{"formula": "Rh3Ru2", "sg": "No. 12", "xc": "r²SCAN", "cell volume per atom [Å^3/atom]": 13.6}
{"formula": "ZrHf5Sr24O36", "sg": "No. 147", "xc": "r²SCAN0", "cell volume per atom [Å^3/atom]": 15.5}
{"formula": "LaNi4Cu", "sg": "P-6m2", "case": "(10-10) surface", "xc": "RPBE", "H adsorption energy (RPBE) [eV]": -0.73, "S adsorption energy (RPBE) [eV]": -2.68, "RPBE adsorption energy difference E_ads(H) − E_ads(S) [eV]": 1.95}
{"formula": "Ba2CaWO6 (barium calcium tungstate)", "sg": "No. 87", "case": "(101) face", "xc": "r²SCAN", "γ_surf [J/m2]": 1.17}
{"formula": "Cu2SnSe2S", "sg": "Cc", "xc": "r²SCAN+rVV10", "cell volume per atom [Å^3/atom]": 21.8}
{"formula": "rock-salt PbTe", "sg": "Fm-3m", "xc": "QSGW", "calculated energy gap [eV]": 1.27, "experimental value": "band gap = 0.3 eV (298 K)"}
{"formula": "ZrHf2N2", "sg": "No. 166", "case": "Ga interstitial (Ga_{i})", "xc": "r²SCAN", "E_bind (single Ga interstitial) [eV]": -2.74, "relaxation volume of one Ga interstitial [Å3]": 17.6, "change in total magnetization of the cell upon insertion of one Ga atom [μ_B]": 0.00}
{"formula": "Ca8Mg8SbO32As7F8", "sg": "No. 5", "xc": "r²SCANh", "calculated energy gap [eV]": 5.64}
{"formula": "Ti3VGa2N2", "sg": "P3m1", "xc": "r²SCAN", "ΔH_f [eV per atom]": -1.21}
{"formula": "Gd2Ru2O7 (gadolinium ruthenate)", "sg": "No. 227", "xc": "a search for hops corrected in HSE06 (with a learned potential, which alone relaxed some or all structures)", "O vacancy migration barrier for 3D diffusion (HSE06) [eV]": 0.71}
{"formula": "antiperovskite Mn3ZnN", "sg": "Pm-3m", "case": "(100) surface", "xc": "r²SCAN", "remark": "on the MnZn side of (100), next to Mn and Zn", "final-state energy for H2 dissociation onto adjacent sites (r2SCAN) [eV]": -0.07}
{"formula": "Ag2Te4O11", "sg": "P-1", "xc": "r²SCAN, of the electrons alone, at long wavelengths", "optical birefringence": 0.148, "refractive index": 2.293}